Simulation summary

P63/mmc Mg(0001) on F-43m BAs(110) was studied in r²SCAN+rVV10, where its minimum atom–atom distance between film and substrate equals 2.37 Å and its interface dipole Δ equals -1.07 eV.

tetragonal CuInTe2(110) with a tetragonal InGaSb2(100) [zincblende (110)] overlayer was studied in r²SCAN+rVV10, where its reversible work per unit area to separate the interface into two free surfaces equals 1.05 J m-2, its d_min across the interface equals 2.53 Å and its interface dipole Δ equals -0.18 eV.

Within r²SCAN+rVV10 with HSE06 band edges, tetragonal Ba2OTe(001) on top of HfO2(001) (Pbca) is found to have a VBM of the film relative to the substrate of 3.94 eV and a CBM of the film relative to the substrate of 0.35 eV.

the cubic TiC(100)/cubic Sc2O3(100) contact was studied in r²SCAN+rVV10 with HSE06 band edges (remark: this method failed a lab check: a barrier's change between two metals on one substrate), where its Φ_Bn equals 3.05 eV and its Φ_Bp equals 2.64 eV.

Within r²SCAN+rVV10, tetragonal TiAl(101) with an orthorhombic ZrO2(210) overlayer (remark: an idealized interface; this method failed its lab check) is found to have an inverse interface capacitance (electronic and ionic response) of -0.1 m²/F and a ΔEOT (relaxed ions) of 0.0 Å.

Within r²SCAN+rVV10 with HSE06 band edges, the tetragonal YSi2(001)/hexagonal BaAgP(10-10) contact (remark: this method failed a lab check: a barrier's change between two metals on one substrate) is found to have a Φ_Bn of 0.77 eV and a Φ_Bp of -0.03 eV.

Within r²SCAN+rVV10, tetragonal LaCuOSe(100) with a cubic PbS(100) overlayer is found to have a work per unit area to separate the interface into two free surfaces of 0.71 J m-2, a minimum atom–atom distance between film and substrate of 2.77 Å and an interface dipole Δ of 0.55 eV.

Li as an interstitial at the interface of GaP on Si(001) (1.69×10¹⁴ per cm²) was studied in hybrid DFT (HSE06), where its ΔE_seg (bulk Si → interface) equals 0.01 eV, its interfacial segregation energy relative to bulk GaP equals -0.37 eV and its E(impurity in GaP) − E(impurity in Si) equals 0.38 eV.